We ran PBE0-D3(BJ)//ωB97X-D3(BJ) on the gas-phase dissociation MgH(NEt2) → Mg(NEt2) + H (remark: not checked against measurements) and found that its bond dissociation energy D_0 is 2.83 eV.